Simulation summary

InGaZnO4 (amorphous, low density, 4.75 g/cm³), O atom (bonded to 1 In, 1 Ga and 2 Zn; 3.44 Å from the defect) at an O vacancy holding one H (charge +1; as H on metal; the missing O was bonded to 2 In and 1 Ga; nearest metals Ga at 1.9 Å, In at 2.4 Å, In at 2.9 Å, Zn at 3.3 Å and Zn at 4.0 Å)
functional: LAK on r2SCAN geometries
remark: such values missed their lab check; a learned potential made the glass
electric quadrupole coupling constant C_Q of the O-17 nucleus: -1.66 MHz